compound	space group	system	functional	remark	result
amorphous sp²-bonded BN	-	reaction B-N + NH3 → B-NH2 + H-N of one molecule with one B-N bond, at one 1.48 Å bond picked for a low transition state, with the attacked B bonded to 3 N, and the leaving N to 3 B at angles of 102° and 143° to the bond, in the product	r2SCAN+rVV10	the glass is a bond-switching model; other bonds change too	Bader charge on the attacked B atom 2.27 e; QTAIM charge of the leaving N atom -1.94 e; Bader charge on the N atom of the molecule -1.64 e; Bader charge of the transferred hydrogen 0.42 e
Σ33 (714)[11-2] symmetric tilt grain boundary in fcc Cu	-	-	LAK + Landauer transport	the same calculation in r2SCAN missed its lab check	specific resistance (resistance × area) 0.133 fΩ m²; R̄ 13.3 %; Landauer G/A 1.001 ×10¹⁵ S/m²
In_6 on clean MgO(100)	-	non-reacted adsorption configuration	PBEsol	the same calculation in r2SCAN+rVV10 missed its lab check	energy of the heaped or upright form less the flat-lying form 0.37 eV
freestanding HfO₂ membrane with (010) faces and 4 cation layers, derived from the polar oIII polymorph (Pca2_1)	-	polar c axis, 2 O replaced with F (2 F per O) on each face of a 26 Å² surface cell	r2SCAN+rVV10	not checked against measurements; it may have no barrier to the lower form; only metastable; the k-mesh can miss a band edge	surface ionization potential on the side where the vacuum level lies higher 9.94 eV; ionization energy of the surface with the lower vacuum level 7.63 eV; EA (higher-vacuum-level surface) 5.21 eV; EA (lower-vacuum-level face) 2.90 eV; computed VBM–CBM gap (counting any surface states) 4.72 eV
amorphous In-Ga-O with In:Ga = 2:1	-	Ga atom (bonded to 5 O; 2.06 Å from the defect) at an O vacancy holding one H (charge +1; as H on metal; the missing O was bonded to 1 In and 2 Ga; nearest metals Ga at 2.1 Å, Ga at 2.5 Å, In at 3.1 Å, Ga at 3.2 Å and Ga at 3.6 Å)	HSE06 on r2SCAN geometries	such values missed their lab check; a learned potential made the glass; the sign means little, as η is near 1	⁷¹Ga C_Q -10.1 MHz
TiSi₂	Fddd, no. 70	isolated 1.7 nm thick (001) slab, a shortest and c longest, 8 atomic planes, 5.1 ordered N adatoms per nm² on the top side, I ∥ [100] at 300 K	PBEsol on rescaled r2SCAN geometries	not checked against measurements; functionals differ widely on its moments	ballistic conductance per unit width 10.6 G₀/nm; area-normalized ballistic conductance 0.484 ×10¹⁵ S/m²; bulk-normalized ballistic conductance per area 0.719; ratio of electrical conductivity to that of the bulk for a common constant relaxation time 0.468; fraction of the adsorbate-free film's ballistic conductance along the same lattice direction 0.937
amorphous InGaZnO4 (cooled at 3 K/ps)	-	Zn atom (neighbours O at 1.90, 1.93, 2.02 and 2.09 Å; nearest metal Zn at 2.88 Å; 2.78 Å from the defect) at interstitial H (charge 0; as H on metal; nearest metals Zn at 1.8 Å, Ga at 2.7 Å, Zn at 2.8 Å, Ga at 3.1 Å and Ga at 3.2 Å)	HSE06 on r2SCAN geometries	a learned potential made the glass; this form is never the stable one in HSE06	local s spin magnetization inside the PAW sphere -0.001 electrons; p-orbital spin population in the atom's PAW sphere -0.001 electrons; l = 2 spin population in the atom's PAW augmentation sphere 0.002 electrons
isolated neutral Ni–As diatomic system	-	ΔE = E_pair − ΣE_atom, lowest electronic state identified	scalar-relativistic MP2	not checked against measurements	interaction energy at a separation of 0.25 Å 9523.4 eV; interaction energy at a separation of 0.8 Å 277.8 eV; interaction energy at a separation of 0.9 Å 164.9 eV; interaction energy at a separation of 1 Å 94.97 eV; interaction energy at a separation of 1.1 Å 55.67 eV; interaction energy at a separation of 1.2 Å 32.64 eV
indium-doped SiGe (F-43m) with a dopant concentration of 7.3×10²⁰ atoms/cm³ (3.12% of the germanium replaced)	-	chemically ordered alloy, periodic neutral impurities, r2SCAN lattice of the undoped host, spin-orbit coupling neglected	HSE06 on r2SCAN geometries	not checked against measurements	hole Fermi energy Ev − EF of the undoped host at equal hole density in the rigid-band approximation 0.291 eV; Fermi-level DOS of the undoped crystal in the rigid-band approximation (RBA) at the same hole density p 4e+21 per eV per cm³
α-quartz SiO2	P3221	N on O's site next to interstitial F, charge -1, C1 symmetry, local vibrational mode: the only one, an asymmetric Si-N-Si stretch, in a phonon gap	PBEsol at r2SCAN's lattice	its lab check passed, but had no case like this	harm. freq. 1007 1/cm
SiHF₃ on the Si/Ti-terminated (0001) surface of Ti₅Si₃	-	-	rev-vdW-DF2	the program warned about an electronic state	ΔZPVE on adsorption -0.02 eV; sum of net atomic Bader charges over the adsorbate -1.12 e; work function shift on adsorption at 1 adsorbate per 1.44 nm² 0.48 eV; maximum harmonic vibrational wavenumber of the adsorbate 1457 1/cm
Ru	P63/mmc	randomly placed Al atoms on Ru sites, 3.1 per 100 lattice sites, atoms at rest, averaged over directions	PBEsol + Kubo-Greenwood	not checked against measurements	residual electrical resistivity 20.2 micro-ohm cm; concentration-normalised residual resistivity of the defects 6.5 μΩ cm per % of sites
mono-F-terminated Si(100)-(2×1) (one F bonded to each dimer atom)	-	etch step F2(g) → F (on a further Si and a further Si) + F (on a further Si), with the surface's Si-Si parted (the first reaction of F2 near the Si-Si back bond of (*Si)SiF3; once the site has reacted with 2 F2; Ge in place of one of the site's Si neighbours), surface area of 1.18 nm² per cell	r2SCAN+rVV10	this method missed its lab check on barriers; a ligand bridges two atoms, which the equation doesn't show; another bond may react more easily; the saddle may be that of another motion	activation energy of the reverse reaction 5.77 eV
neodymium-doped ZrO₂, antipolar orthorhombic phase (Pbca), 12.5% of cation sites doped, 3.12% of oxygen sites vacant as compensation	-	σ = 0, single SQS configuration, Zr₂₈Nd₄O₆₂	PBEsol	not checked against measurements	minimum pseudocubic lattice parameter 5.112 Å; intermediate axis length of the pseudocubic unit cell 5.158 Å; longest pseudocubic axis 5.237 Å
amorphous In-Zn-O with In:Zn = 1:1	-	Zn atom (bonded to 5 O at 1.95 to 2.27 Å), quenched sample no. 3, free of defects	HSE06 on r2SCAN geometries	such values missed their lab check; a learned potential made the glass; the sign means little, as η is near 1	⁶⁷Zn quadrupolar coupling constant C_Q 19.5 MHz
gaseous OsMe	-	name: methylosmium	PBE0-D3(BJ)//ωB97X-D3(BJ)	not checked against measurements; a ground state's spin is unsure	adiabatic electron affinity (EA_a) 1.03 eV; vertical detachment energy of the anion 1.07 eV